DFT results

formula	case	theory	remark	initial-state Ga 1s core-level binding energy shift relative to the Ga average in the defect-free film [eV]	ΔEB(Ga 1s, initial state) with respect to the same site in the defect-free cell [eV]
amorphous indium gallium oxide with an atomic In:Ga ratio of 1:5	Ga atom (bonded to 4 O; to 5 O without the defect; 1.99 Å from the defect) at an O vacancy (charge +2; the missing O was bonded to 3 Ga; nearest metals Ga at 1.6 Å, Ga at 2.0 Å, Ga at 2.1 Å, In at 2.9 Å and Ga at 3.6 Å)	r2SCAN	not checked against measurements; a learned potential made the glass; without the cell's charged background, about 0.2 eV higher per unit of positive charge; with the core hole its sign may differ	0.14	0.20
amorphous gallium zinc oxide with an atomic Ga:Zn ratio of 1:1	Ga atom (bonded to 5 O; 3.37 Å from the defect) at interstitial H (charge +1; as a hydroxyl; nearest metals Zn at 2.5 Å, Ga at 2.5 Å, Zn at 2.5 Å, Zn at 2.6 Å and Ga at 2.8 Å)	r2SCAN	not checked against measurements; a learned potential made the glass; includes a lasting rearrangement of the glass; without the cell's charged background, about 0.2 eV higher per unit of positive charge; with the core hole its sign may differ	0.05	0.03
amorphous indium gallium oxide with an atomic In:Ga ratio of 1:2	Ga atom (bonded to 5 O; 3.42 Å from the defect) at an O vacancy (charge 0; the missing O was bonded to 3 Ga; nearest metals Ga at 1.5 Å, In at 2.2 Å, Ga at 2.8 Å, Ga at 2.9 Å and Ga at 3.4 Å)	r2SCAN	not checked against measurements; a learned potential made the glass; with the core hole its sign may differ	0.01	-0.05